Simulation summary

| formula | symmetry | system | method | result |
|---|---|---|---|---|
| AlNbO4 | I41md | - | r²SCAN+D3(BJ) | effective mass of electrons 2.02 m₀ |
| monoclinic KAgF5 | C2/m | (100) face, d_slab = 12.7 Å | r²SCAN+D3(BJ) | WF 8.91 eV |
| rhombohedral Hf2NbMoC4 | R3m | (11-20) face, d_slab = 8.0 Å | HSE06 | computed band-gap energy 0.00 eV |
| orthorhombic Ga2AlAs3 | C222_1 | Zn_Ga (site 1 of 2), 1 of 8 replaced | r²SCAN | a-axis lattice constant 5.654 angstrom; cell parameter along the b axis 17.06 angstrom; c lattice constant 5.662 angstrom; average distance from the impurity site to the 4 nearest atoms 2.441 angstrom; change in average atomic volume -0.212 % |